DFT results

| Formula | Space group | System | Functional | Remark | Result |
|---|---|---|---|---|---|
| TaAu | - | (101) film, about 12 Å thick ({111} on the underlying cubic axes), with Nb for the outermost Ta | DFT-LDA | - | workfunction 4.92 eV |
| SnSi3O8 | C2 | neutral O vacancy (site 1 of 4), 24-atom cell | r²SCAN | - | mean outward relaxation of the nearest neighbours around the defect -0.317 angstrom; greatest distance moved by any host atom 0.761 angstrom |
| tetragonal K2MnI5(100) slab | I4mm, No. 107 | film 12.5 angstroms in thickness | r²SCAN+rVV10 | - | CBM depth below vacuum 5.66 eV |
| TaSnSSe3 | - | Bi substituting for Se (next to 1 Sn and 2 Ta) in a sheet, 4.17% Bi | HSE | - | electronic DOS in a window of about ±0.4 eV centered on the Fermi energy 0.186 states/eV per atom |
| rhombohedral CdAlAsSe(11-20) slab | R3m, No. 160 | film 8.2 angstroms in thickness | r²SCAN | - | CBM depth below vacuum 3.78 eV |
| rhombohedral LiLa2FeO6 | R-3, No. 148 | - | HSE | not the ground state | theoretical widest band gap in the vicinity of the Fermi level 2.425 eV; theoretical electronic gap between occupied and empty levels 2.425 eV; maximum local spin moment 2.788 Bohr magnetons |
| tetragonal Mn2Co4Au2N | I4/mmm, No. 139 | - | OFR2 | doubtful: it includes the strain energy of another functional's geometry | formation enthalpy -0.07 eV atom⁻¹ |
| orthorhombic La5In3O | Fmmm, No. 69 | iron-on-indium substitution (Fe_In) (9-fold site), 1 out of 12 | r²SCAN | - | lattice parameter a 12.04 angstrom; lattice parameter b 12.39 angstrom; lattice constant c 14.74 angstrom; atomic volume change ΔΩ/Ω_0 -1.067 % |
| tetragonal Au5Ag | P4/mmm, No. 123 | copper-on-silver substitution (Cu_Ag), 1 out of 4 | HSE | - | electronic DOS in a window of about ±0.4 eV centered on the Fermi energy 0.238 states/eV per atom |
| monoclinic ZrPtSSe3 | Pm, No. 6 | - | rVV10 | - | lowest zone-center optical phonon frequency (negative if imaginary) 75.20 cm⁻¹ |
| rhombohedral SrSbO3 | R3, No. 146 | - | MACE-MPA-0+D3(BJ) (machine-learned potential) | - | formation enthalpy -2.25 eV atom⁻¹ |
| orthorhombic BaHg2(110) slab | Imma, No. 74 | film 8.6 angstroms in thickness | r²SCAN | - | workfunction 2.79 eV |
| rhombohedral Ti2CoAl | R3m, No. 160 | - | EAM (force field) | doubtful: it relaxed to a cell whose proportions differ from the given one's by over 8%; without LO-TO splitting | highest phonon wavenumber at q = 0 (without LO–TO splitting) 301 cm⁻¹ |
| orthorhombic SrO2(100) slab | Cmcm, No. 63 | film 7.7 angstroms in thickness | GGA-PBEsol | - | CBM depth below vacuum 1.61 eV |
| rhombohedral Ba3SeO6 | R-3, No. 148 | strontium-on-barium substitution (Sr_Ba) (6-fold site), 1 out of 9 | mBEEF | - | substitution energy E_sub -0.58 eV |
| orthorhombic HfPtSi | Pnma, No. 62 | bismuth-on-hafnium substitution (Bi_Hf), 1 out of 8 | DFT-LDA | doubtful: it includes the strain energy of another functional's geometry | substitution energy E_sub 4.56 eV |